Computed values

| Crystal | Space group | Case | Theory | Remark | Result |
|---|---|---|---|---|---|
| β-Mn2V2O7 | C2/m | neutral O vacancy (2-fold site), 33-atom cell | PBE | - | avg. 1NN radial relaxation around the defect (+ outward, − inward) 0.441 angstrom; maximum atomic displacement in the host lattice 0.444 angstrom |
| L10 PdAu | P4/mmm | - | r2SCAN+rVV10 | doubtful | density of states N(E) averaged over approximately EF ± 0.4 eV 0.635 states/eV per atom |
| C3Hf2Ti | P-3m1, No. 164 | point defect Nb_Ti, 1 out of 4 | PBE | - | ΔE_sub 0.06 eV |
| zinc iodide (ZnI2) | - | point defect Se_I in a sheet, 1 out of 24 | r2SCAN | - | E_vac − E_CBM 5.34 eV |
| Ga2GeTe4 | R3m, No. 160 | nanosheet, 1 layer thick | vdW-DF-C09 | doubtful | work function φ 4.84 eV |
| Mn2PSbSe6 | R3, No. 146 | nanosheet, 2 monolayers | r2SCAN | doubtful | work function φ 5.35 eV |
| titanium orthosilicate (TiSiO4) | C2, No. 5 | point defect Ta_Ti, 1 out of 6 | PBEsol | - | lattice constant a 9.198 angstrom; cell length b 5.176 angstrom; unit cell dimension c 9.201 angstrom; average distance from the dopant site to its 4 nearest neighbors 1.847 angstrom; change in average atomic volume 0.652 % |
| BiSbSe3 | R3m, No. 160 | - | PBEsol+D3 | - | minimum optical phonon frequency ω_min at the Γ point (imaginary modes negative) 54.19 1/cm |
| SnSi7C6Ge2 | Pm | Fe substituting for Si (site 6 of 7), 7.14% Fe | r2SCAN+rVV10 | doubtful: the cells may differ in a second way, such as a distortion that only some of them made, so their differences needn't come from the stated change | net spin magnetization integrated over the cell 2.911 μB; highest spin moment of any atom 2.306 μB |
| Al3N4Y | Cm, No. 8 | point defect C_N (site 3 of 8), doped with 6.25% carbon | HSE06@PBE | doubtful | computed largest Eg near the Fermi energy 1.612 eV |
| Pt2S2SeTe | Pm, No. 6 | point defect Sb_Te, 1 out of 8 | PBE+D3(BJ) | - | lattice constant a 4.749 angstrom; cell length b 3.752 angstrom; unit cell dimension c 6.511 angstrom; average distance from the dopant site to its 3 nearest neighbors 2.650 angstrom; change in average atomic volume -0.113 % |
| LaSi8Sr3 | C222, No. 21 | - | MACE-MPA-0 (machine-learned potential) | - | average volume per atom 22.3 Å³/atom |